Computed values

1. Ag4SbSe5 (space group I4/m): DFT (r2SCAN) mean imaginary dielectric constant ε₂ due to interband transitions at wavelengths of 800 to 2500 nm 29
2. HfTaN (space group P3m1): DFT (r2SCAN) mean imaginary dielectric constant ε₂ due to interband transitions at wavelengths of 800 to 2500 nm 34
3. Y4InSnC2 (space group P-6m2): DFT (r2SCAN) mean imaginary dielectric constant ε₂ due to interband transitions at wavelengths of 800 to 2500 nm 15
4. Sc2ZrAu6 (space group C2/m): DFT (r2SCAN) mean imaginary dielectric constant ε₂ due to interband transitions at wavelengths of 800 to 2500 nm 35
5. Y2Pt3Si2 (space group Pbam): DFT (r2SCAN) mean imaginary dielectric constant ε₂ due to interband transitions at wavelengths of 800 to 2500 nm 13
6. BaCuBiSb (space group P4/nmm): r2SCAN+rVV10 mean imaginary dielectric constant ε₂ due to interband transitions at wavelengths of 800 to 2500 nm 7.0
7. Pd5PtCu2 (space group Pbam): DFT (r2SCAN) mean imaginary dielectric constant ε₂ due to interband transitions at wavelengths of 800 to 2500 nm 42
8. CuAu3 (space group I4/mmm): DFT (r2SCAN) mean imaginary dielectric constant ε₂ due to interband transitions at wavelengths of 800 to 2500 nm 22